Calculated properties

According to r²SCAN, monoclinic Ta6SiC3 in P2_1/m, no. 11 has a shear elastic modulus of 113 GPa and a Young's modulus (Y) of 296 GPa.
According to r²SCAN, Ti4Co3 in R-3 has a shear elastic modulus of 69 GPa and a Young's modulus (Y) of 180 GPa.
At the r²SCAN level, orthorhombic Hf2N2S in Immm, no. 71 shows a shear elastic modulus of 72 GPa and a Young's modulus (Y) of 184 GPa.
According to PBEsol, ThIr3B2 in P6/mmm has a shear elastic modulus of 137 GPa and a Young's modulus (Y) of 352 GPa.
At the r²SCAN level, monoclinic Ba6PtAg in C2, no. 5 shows a shear elastic modulus of 5 GPa and a Young's modulus (Y) of 14 GPa.
At the r2SCAN+rVV10 level, G-phase Sc6Ni16Ge7 shows a shear elastic modulus of 79 GPa and a Young's modulus (Y) of 205 GPa.
At the r²SCAN level, orthorhombic Mg5FeRh6 in Immm, no. 71 shows a shear elastic modulus of 72 GPa and a Young's modulus (Y) of 183 GPa.
According to r2SCAN+rVV10, orthorhombic Ag2GeTe2Se in Imm2, no. 44 has a shear elastic modulus of 12 GPa and a Young's modulus (Y) of 33 GPa.
According to r²SCAN, CdIn3AsTe4 in P1 has a shear elastic modulus of 16 GPa and a Young's modulus (Y) of 41 GPa.
At the r2SCAN+rVV10 level, SmBi3S6 in P21/m shows a shear elastic modulus of 29 GPa and a Young's modulus (Y) of 74 GPa.
According to r2SCAN+U, monoclinic NaGaW2O8 in C2/c, no. 15 has a shear elastic modulus of 58 GPa and a Young's modulus (Y) of 150 GPa.
At the r²SCAN level, tetragonal MnZn8 in I4/mmm, no. 139 shows a shear elastic modulus of 32 GPa and a Young's modulus (Y) of 87 GPa.
At the r2SCAN+U level, trigonal NiHfBr6 in P-31c, no. 163 shows a shear elastic modulus of 7 GPa and a Young's modulus (Y) of 18 GPa.
According to r²SCAN, monoclinic Sr4Cu2O7 in P2_1/c, no. 14 has a shear elastic modulus of 61 GPa and a Young's modulus (Y) of 153 GPa.
At the r²SCAN level, tetragonal LaAgOS (lanthanum silver oxysulfide) in P4/nmm, no. 129 shows a shear elastic modulus of 38 GPa and a Young's modulus (Y) of 98 GPa.
According to r²SCAN, tetragonal Sr2Pd3Sb4 in I4/mmm, no. 139 has a shear elastic modulus of 23 GPa and a Young's modulus (Y) of 60 GPa.
At the PBEsol level, orthorhombic Sc6CdTe2 in Pnma, no. 62 shows a shear elastic modulus of 38 GPa and a Young's modulus (Y) of 97 GPa.
According to r²SCAN, Re2C in P63/mmc has a shear elastic modulus of 282 GPa and a Young's modulus (Y) of 693 GPa.
According to r²SCAN, orthorhombic TiVB3 in Cmcm, no. 63 has a shear elastic modulus of 257 GPa and a Young's modulus (Y) of 586 GPa.
According to r²SCAN, Ca2PtZn in Amm2 has a shear elastic modulus of 23 GPa and a Young's modulus (Y) of 59 GPa.
At the r2SCAN+rVV10 level, monoclinic Ca3Al2As4 in C2/c, no. 15 shows a shear elastic modulus of 35 GPa and a Young's modulus (Y) of 88 GPa.
At the r²SCAN level, trigonal MnCo3Ge2 in P-3m1, no. 164 shows a shear elastic modulus of 88 GPa and a Young's modulus (Y) of 228 GPa.
According to r²SCAN, orthorhombic YIr2B2 in Fddd, no. 70 has a shear elastic modulus of 50 GPa and a Young's modulus (Y) of 140 GPa.
At the r²SCAN level, BiAuO2 in C2/c shows a shear elastic modulus of 11 GPa and a Young's modulus (Y) of 28 GPa.